* InSn2Se4 (space group I-42d, #122): r2SCAN+rVV10 spectral width of the indefinite-permittivity range 0.00 eV, average imaginary part of the interband relative permittivity (800–2500 nm) 2.8
* CsInSnCl6 (space group P312): r2SCAN+rVV10 ΔHf -1.56 eV/atom
* Nb2VIr (space group Ama2, #40): r²SCAN CIELAB lightness L* 85, color coordinate a* -1, yellowness (b*) 3, C*ab 4
* BaCaGa4O8 (space group P-31m, #162): r²SCAN average Bader charge of Ba 1.61 e, average Bader charge of Ca 1.64 e, average Bader charge of Ga 1.91 e, average Bader charge of O -1.36 e
* Ti2Mo4Ga3C3 (space group C2/c, #15): r²SCAN average Bader charge of Ti 1.50 e, average Bader charge of Mo 0.83 e, average Bader charge of Ga -0.48 e, average Bader charge of C -1.63 e
* (NH4)2H2P2O6 (space group Pccn, #56): r2SCAN+rVV10 per-atom electron population of the occupied N(2p) states 4.2, centroid of the occupied N 2p PDOS (E_VBM = 0) -7.02 eV, per-atom electron population of the occupied H(1s) states 0.4, centroid of the occupied H 1s PDOS (E_VBM = 0) -7.23 eV, per-atom electron population of the occupied P(3p) states 1.5, centroid of the occupied P 3p PDOS (E_VBM = 0) -5.27 eV
* Au2ZnSb (space group R-3m, #166): r²SCAN unscreened free-carrier plasma energy ħω_p 8.12 eV, minimum unscreened plasma energy over polarizations 7.62 eV, first (lowest) plasmon energy 9.44 eV, localized surface plasmon resonance quality factor −ε1/ε2 at 633 nm 1.1, solar energy absorption of an opaque layer 19 %, T_vis of a 10 nm film 18 %
* K2LiPuCl6 (space group P21/c, #14): r2SCAN+rVV10 VB1–VB2 splitting in the spin channel of the VBM 0.00 eV, depth of the opposite-spin valence-band top below the VBM 2.60 eV
* Ti3Ta2Nb2 (space group C2/m, #12): r²SCAN bulk modulus B0 148 GPa
* Ba3Pd4Ge4 (space group Immm, #71): r²SCAN per-atom electron population of the occupied Ba(5p) states 6.0, Ba 5p-band center vs. EF (occupied states) -13.47 eV, per-atom electron population of the occupied Pd(4d) states 9.4, Pd 4d-band center vs. EF (occupied states) -3.14 eV, per-atom electron population of the occupied Ge(4s) states 1.6, Ge 4s-band center vs. EF (occupied states) -8.49 eV
* NiIrCu2 (space group C2/m, #12): r²SCAN electric field gradient Vzz at Ni -5.22 ×10²¹ V/m², EFG asymmetry parameter η at the Ni site 0.13, magnitude of the Ni quadrupole coupling constant 20.5 MHz, highest ν_NQR(Ni) 10.3 MHz, electric field gradient Vzz at Cu 1.51 ×10²¹ V/m², EFG asymmetry parameter η at the Cu site 0.80
* NaTi2Cl7 (space group P21/m, #11): r2SCAN+U+rVV10 E above hull 48 meV atom⁻¹, density 2.40 g/cm^3
* CsPbSeF (space group R-3m): r2SCAN+rVV10 per-atom electron population of the occupied Se(4p) states 4.7, centroid of the occupied Se 4p PDOS (E_VBM = 0) -2.02 eV, per-atom electron population of the occupied F(2p) states 5.8, centroid of the occupied F 2p PDOS (E_VBM = 0) -3.88 eV
* Mn3(P2O7)2 (space group P1, #1): r2SCAN+U conduction-band density-of-states effective mass 6.6 mₑ, effective density of states for electrons at T = 300 K 4.2e+20 per cm³, CB1–CB2 separation within the CBM spin channel 0.18 eV, ΔE from CBM to opposite-spin CBM 2.48 eV, mh* 8.4 mₑ, density of states effective mass of holes 7.9 mₑ
* Sc3PtAuIn3 (space group P-6): r²SCAN bulk modulus B0 94 GPa
* SrPd2SiAs (space group I4mm, #107): r²SCAN reflectance dip wavelength 510 nm, reflectivity at the dip wavelength 35 %